Calculated properties

cubic HfO2 (110) with an orthorhombic ZnSiN2 (010) overlayer by r2SCAN+rVV10 with HSE06 band edges => valence offset (film less substrate) 1.72 eV, conduction offset (film less substrate) 1.17 eV